{"compound": "Bi2Sb2SeSTe4", "space_group": "P2/m", "method": "r²SCAN+D3(BJ)", "volume [Å³/atom]": 31}
{"compound": "ordered Sr0.75Ca0.25Ag2", "space_group": "Cm", "method": "SevenNet-l3i5 (machine-learned potential)", "volume [Å³/atom]": 26}
{"compound": "Rh2MgCaC2", "space_group": "Fmmm", "method": "DFT-PBEsol", "volume [Å³/atom]": 15}
{"compound": "MgPbSrO2ICl", "space_group": "Cm", "method": "hybrid DFT (HSE06)", "volume [Å³/atom]": 24}